optB88-vdW//rev-vdW-DF2 predicts that CH3CH2I adsorbed on Rh(111) precovered with 1.9 acac per nm² (1.57 nm² cell, acac: acetylacetonate) (remark: the same calculation in rev-vdW-DF2 missed its lab check on clean surfaces; the clean surface's cell may differ in width) has a change in adsorption energy relative to the clean surface (positive = weaker binding) of 0.09 eV.
rev-vdW-DF2 predicts that SiH2I at Si-terminated WSi2(112) (tetragonal polymorph) precovered by 4.0 N(CH3)2 per nm² (surface cell area 1.24 nm²) (remark: this method missed its lab check on clean surfaces; an adsorbed state may be short-lived) has a change in adsorption energy relative to the clean surface (positive = weaker binding) of 0.53 eV.
RPBE//rev-vdW-DF2 predicts that Al(CH3)3 on (CH3)3CN-precovered Mo(110) (2.9 (CH3)3CN/nm²) (surface cell area 1.75 nm²) (remark: the same calculation in rev-vdW-DF2 missed its lab check on clean surfaces; an adsorbed state may be short-lived; the clean surface's cell may differ in width) has a change in adsorption energy relative to the clean surface (positive = weaker binding) of 2.29 eV.
RPBE//rev-vdW-DF2 predicts that MoI4 adsorbed on Si-terminated Mo3Si(110) precovered with 14.8 H per nm² (surface cell area 1.35 nm²) (remark: the same calculation in rev-vdW-DF2 missed its lab check on clean surfaces; the layer rearranges into a higher form than its reference, and a lower one may exist; an adsorbed state may be short-lived; it may split as it lands) has a change in adsorption energy relative to the clean surface (positive = weaker binding) of 0.95 eV.
rev-vdW-DF2 gives AlCl3 on iodine-covered, Al-terminated θ-CuAl2(001) (I coverage 6.8 nm⁻²) (surface cell area 1.46 nm²) (remark: this method missed its lab check on clean surfaces; the surface itself rearranges; it binds differently on the clean surface) a change in adsorption energy relative to the clean surface (positive = weaker binding) of 1.09 eV.
optB88-vdW//rev-vdW-DF2 predicts that NH3 on the hfac-covered Ru(0001) surface (1.3 hfac nm⁻²) (1.59 nm² cell, hfac: hexafluoroacetylacetonate) (remark: the same calculation in rev-vdW-DF2 missed its lab check on clean surfaces; the clean surface's cell may differ in width) has a change in adsorption energy relative to the clean surface (positive = weaker binding) of -0.48 eV.